Ba2Si5N8 (Pmn21, orthorhombic), valence-band holes by HSE06 + SOC => largest ratio of power factor to scattering time at 300 K 16 ×10¹⁰ W/(m K² s), largest ratio of power factor to scattering time at 600 K 24 ×10¹⁰ W/(m K² s), largest ratio of power factor to scattering time at 900 K 27 ×10¹⁰ W/(m K² s)
Ga2SeS2 (Imm2, orthorhombic), mobile electrons by r2SCAN + SOC => maximum S²σ/τ at 300 K for abs(S) ≥ 100 μV/K 2.0 ×10¹⁰ W/(m K² s), maximum S²σ/τ at 600 K for abs(S) ≥ 100 μV/K 18 ×10¹⁰ W/(m K² s)
Ca3C3Se (P-6m2, hexagonal), mobile electrons by HSE06 + SOC => largest ratio of power factor to scattering time at 300 K 26 ×10¹⁰ W/(m K² s), largest ratio of power factor to scattering time at 600 K 50 ×10¹⁰ W/(m K² s), largest ratio of power factor to scattering time at 900 K 65 ×10¹⁰ W/(m K² s)
NaCl-type terbium bismuthide, mobile electrons by r2SCAN + SOC (remark: The undoped crystal's own electrons and holes change the coefficient by 10 μV/K or more up to 10²¹ per cm³ at 300 K, up to 10²¹ at 600 K and up to 10²¹ at 900 K, and the second set's often at heavier doping and lower temperature too. Those values hang on the overlap, and on giving electrons and holes the same relaxation time. r2SCAN can close a real gap. In the DFT code and without spin-orbit coupling, HSE06 gives these bands no gap) => largest ratio of power factor to scattering time at 300 K 1.3 ×10¹⁰ W/(m K² s), largest ratio of power factor to scattering time at 600 K 4.9 ×10¹⁰ W/(m K² s), largest ratio of power factor to scattering time at 900 K 10 ×10¹⁰ W/(m K² s)